First-principles data

## [Cu(C3H4N2)(H2O)4]²⁺ complex in water, square pyramidal, doublet, ligand bound by 1 ring N, protonated at ring N; ligand, in any protonation state: imidazole
B3LYP-D4/C-PCM with 12 explicit outer waters results
⟨r(Cu–N_ring)⟩: 1.974 angstrom
average Cu–OH₂ bond length: 2.096 angstrom
count of donated hydrogen bonds to outer-sphere water: 9
number of hydrogen bonds accepted from outer-sphere water molecules: 2

## [Cu(CHN4)(H2O)2] species in an aqueous medium, T-shaped, singlet, ligand bound by 1 ring N; ligand, in any protonation state: tetrazolate
B3LYP-D4/C-PCM with 12 explicit outer waters results
⟨r(Cu–N_ring)⟩: 1.918 angstrom
average Cu–OH₂ bond length: 2.107 angstrom
count of donated hydrogen bonds to outer-sphere water: 4
number of hydrogen bonds accepted from outer-sphere water molecules: 6